Ag(111) (Fm-3m) on top of Cu2HgSiSe4(010) (Pmn2_1) was studied in r2SCAN+rVV10 (remark: this method failed a lab check: work of separation), where its work per unit area to separate the interface into two free surfaces equals 0.840 J/m2.